PBEsol run on TiTa2VO8 (#10) finished: mean bond length at the V site for 6-fold coordination = 2.002 Å, mean bond length at the Ta site for 6-fold coordination = 2.005 Å